Simulation summary

an interstitial H2 molecule in a-InZnO with In:Zn = 5:1 was studied in HISS (remark: a learned potential made the glass; not checked against measurements), where its standard deviation over void-adjacent sites of the lowest single-step barrier for H2 dissociation into a metal-bound H and a hydroxyl in charge state 0 equals 0.26 eV and its site-to-site standard deviation of the lowest activation energy for a single H2 hop (sites beside voids, charge 0) equals 0.51 eV.
The reaction H2S(g) → SH* + H* (dissociative adsorption) at two atoms of one trimer (bare As and bare As) on clean (2×2)-reconstructed InAs(111)B surface (1.92 nm² simulation cell) was studied in r²SCAN+rVV10 (remark: this method missed its lab check on barriers), where its activation barrier relative to the adsorbed state equals 1.60 eV, its ETS relative to separated reactants equals 1.36 eV and its max(Ej − Ei) over all states i and later states j of the reaction path equals 1.60 eV.
Within ωB97M-V//ωB97X-D3(BJ), the gas-phase dissociation HfCl2(OtBu)⁻ → HfCl2 + OtBu⁻ (remark: not checked against measurements) is found to have a dissociation energy D_0 of 4.41 eV.
the gas-phase dissociation ReO3F⁻ → ReO2F⁻ + O was studied in ωB97M-V//ωB97X-D3(BJ) (remark: not checked against measurements), where its dissociation energy D_0 equals 5.35 eV.
Within ωB97M-V/SMD//B3LYP-D4 with no outer waters, the aqueous conversion of [Cu(C7H5O2)(H2O)2] (T-shaped, singlet, ligand bound by 1 carboxyl O) to [Cu(C7H5O2)(H2O)] (linear, singlet, ligand bound by 1 carboxyl O) (balanced by liquid water; ligand, in any protonation state: benzoate) (remark: not checked against measurements) is found to have a standard Gibbs free energy change at 25 °C of -4.8 kJ mol⁻¹.
Within HSE06 hybrid DFT, the P21/c monoclinic phase of Hf0.5Zr0.5O2 with Mg dopants at 6.25% of cation sites and charge-neutralizing O vacancies at 3.12% of sites (cell and ions relaxed to zero stress, single Hf15Zr15Mg2O62 SQS cell) (remark: not checked against measurements) is found to have a shortest axis of the pseudocubic unit cell of 5.140 Å, an intermediate pseudocubic lattice parameter of 5.161 Å and a longest cell edge in the pseudocubic setting of 5.301 Å.
Within r2SCAN meta-GGA, an O atom (bonded to 1 Ga and 3 Zn; 2.60 Å from the defect) at interstitial H (charge -1; as a hydroxyl; nearest metals Zn at 2.5 Å, In at 2.6 Å, In at 2.6 Å, Ga at 2.7 Å and Zn at 2.9 Å) in amorphous In-Ga-Zn-O (In:Ga:Zn = 5:1:6) (remark: such values missed their lab check; a learned potential made the glass; it may ionize in a larger cell; metals trap two of the electrons, and in HSE06 such forms are almost never as stable as charge +1) is found to have a ¹⁷O C_Q of -2.68 MHz and a quadrupolar asymmetry of 0.33.
the gas-phase reaction Ca(OMe)2 → Ca(OMe) + OMe was studied in a collision-limit estimate on CCSD(T)//PBE0-D3(BJ) (remark: not checked against measurements), where its maximum possible log10 k∞ at 200 °C, k∞ in s⁻¹ equals -27.0, its maximum possible log10 k∞ at 300 °C, k∞ in s⁻¹ equals -19.2 and its maximum possible log10 k∞ at 400 °C, k∞ in s⁻¹ equals -13.7.
cyclic C(C(CH2)(CH3))CHCHC(CH3)CHCH adsorbed on Ru(0001) was studied in rev-vdW-DF2 (remark: this method missed its lab check on binding energies), where its harmonic free energy of adsorption at 10 Pa and 200 °C equals -2.48 eV, its harmonic free energy of adsorption at 10 Pa and 300 °C equals -2.15 eV and its harmonic free energy of adsorption at 10 Pa and 400 °C equals -1.82 eV.
Within r²SCAN+rVV10, the reaction O-H* + SiMe2(NMe2)2 → O-SiMe2(NMe2)* + HNMe2 (first ligand exchange) on amorphous SiO2 with a surface OH concentration of 4.1 per nm² (1.45 nm² simulation cell) (remark: this method missed its lab check on barriers; a higher saddle may lie on the way; one patch of a glass that a learned potential made; other bonds change too; the saddle covers only a later part of the step) is found to have a reverse activation energy from the adsorbed products of 1.07 eV and a max(Ej − Ei) over all states i and later states j of the reaction path, including the desorbed state of 0.87 eV.
Within transition-state theory on r²SCAN+rVV10, the reaction SiH2Cl* → SiH2* + Cl* (decomposition of an adsorbed fragment; the group's Cl moves to a surface Si atom that is two bonds from its site, and its Si atom bonds to a surface Si atom that is two bonds from its site) at the two atoms of one dimer (Si-SiH2Cl and Si-Cl) on otherwise clean Si(001)-2×1, with one C atom just under the site (2.36 nm² cell) (remark: this method missed its lab check on barriers; a state with two lone dangling bonds may have a lower, spin-polarized form; other bonds change too) is found to have a log10(k/s⁻¹) at 400 °C of 6.4, a log10(k/s⁻¹) at 600 °C of 8.0, a log10(k/s⁻¹) at 800 °C of 8.9 and a log10(k/s⁻¹) at 1000 °C of 9.6.
Within ωB97M-V/C-PCM//B3LYP-D4, the reaction HF + Si(OH)3(NHSiF3) → SiF3(NH2) + SiF(OH)3 in aqueous solution (1 M undissociated species in pure water, implicit solvent only) (remark: checked against only a few measurements) is found to have a ΔrG(25 °C) of -79.3 kJ mol⁻¹.
An N atom (in N2, which has no bond to the surface; bonded to N; one of 2 alike) of reacted N2O (split into N2 (with no bond to the surface) and O (on Ge)) on clean Ge(100)-p(2×2) with buckled dimers (areal coverage of 0.78 per square nanometer) was studied in r²SCAN+rVV10 (remark: other products may be lower), where its bond length d(N-N) equals 1.09 Å and its Δz above the uppermost heavy atom of the adsorbate-free surface equals 2.1 Å.
Within rev-vdW-DF2, HCO adsorbed on Mo(110) with an O precoverage of 6.2 nm⁻² (periodic surface cell of 1.12 square nanometres) is found to have a minimum adsorbate–surface C–Mo distance of 2.14 Å, a minimum adsorbate–surface O–Mo distance of 2.08 Å, an adsorbate C–H bond length of 1.10 Å and an adsorbate C–O bond length of 1.39 Å.
Within r²SCAN+rVV10//rev-vdW-DF2, 1/2 Nb2Cl10(s) → NbCl5(g) (molecular solid, P21/c, 2 f.u. per primitive cell) (remark: the same calculation in rev-vdW-DF2 missed its lab check on differences between like compounds) is found to have a static sublimation energy without vibrational contributions of 87.8 kJ mol⁻¹ and a heat of sublimation at 298 K of 83.0 kJ mol⁻¹.
the iridium silicide IrSi in Pnma, no. 62 (0.2 atomic percent excess silicon) was studied in PBEsol + transition-state theory with r²SCAN vibrations (remark: the same calculation in r2SCAN missed its lab check on diffusion in compounds; the perfect crystal would probably distort at 0 K; the crystal distorts easily, so it may depend on the cell; may not be converged with the cell's size; a lower path may exist), where its activation energy for net-transport (non-tracer) diffusion of Si along the c axis at 300 °C equals 1.89 eV, its log₁₀ of the c-axis Si diffusivity for net mass transport (not the tracer diffusivity) in cm²/s at 100 °C equals -29.5, its log₁₀ of the c-axis Si diffusivity for net mass transport (not the tracer diffusivity) in cm²/s at 300 °C equals -20.6 and its log₁₀ of the c-axis Si diffusivity for net mass transport (not the tracer diffusivity) in cm²/s at 400 °C equals -18.2.